Simulation summary

[r2SCAN with the RPA's correction] BeO2Zn (I-42d, #122), neutral missing O atom: RPA-corrected E_f(V_O) = 5.51 eV
[r2SCAN+rVV10] Sb4Sc5Se (I4/m, #87): net spin moment = 0.0 μB/atom
[r²SCAN] N3O2Zr8 (C2/m, #12): cell volume per atom = 15 Å^3/atom
[r2SCAN+U+rVV10] GeMnO4Zn (P4322, #95): max. atomic moment = 4.15 μB, saturation magnetization = 0.00 T, energy of the lowest non-ferromagnetic order relative to the ferromagnetic state = -39 meV per magnetic atom